PBE predicts that MgSiO3 (space group Ibam) has an average electron effective mass of 0.50 m_e.

SCAN predicts that rhombohedral sodium lithium niobium oxide (NaLiNb2O6) (space group R3) has an average electron effective mass of 1.39 m_e.

PBE+D3 gives BaO6BrCl (space group Cc) (+2.4% biaxial strain in the (010) plane, other dimensions held) (remark: doubtful) an average electron effective mass of 1.99 m_e.

In the lab, SiC (α, P63mc) shows an electron mass of 0.6 m_e (averaged effective mass). WC gives 21R-SiC (space group R3m) an average electron effective mass of 0.46 m_e.

LDA predicts that trigonal S4 Se2 Sn3 (space group P-3m1) ((0001) in-plane biaxial strain of +1.5%, no out-of-plane cell relaxation) has an average electron effective mass of 0.34 m_e.

r2SCAN gives cubic BaZrO3 (space group Pm-3m) (-1.5% biaxial strain in the (001) plane) an average electron effective mass of 0.50 m_e.

LDA gives tetragonal lead hafnium tin oxide (Pb2HfSnO6) (space group P4/mmm) an average electron effective mass of 0.28 m_e.

PBEsol gives orthorhombic calcium aluminum hafnium oxide (CaAl2HfO6) (space group Imm2) (uniaxial [100] strain of +2.4%) an average electron effective mass of 1.06 m_e.

PBE+D4 gives hexagonal Al2 S1 Se1 (space group P-6m2) an average electron effective mass of 0.81 m_e.

PBEsol gives InHgAsS3 (space group Cc) (remark: doubtful) an average electron effective mass of 0.63 m_e.

As measured, unstrained Zn2SnO4 (Fd-3m) has an electron mass of 0.23 m_e. r2SCAN gives orthorhombic dizinc stannate (space group Pbam) ((001) in-plane biaxial strain of +1%) an average electron effective mass of 0.21 m_e.

PBE gives trigonal gallium indium nitride (Ga5In3N8) (space group P3m1) an average electron effective mass of 0.06 m_e.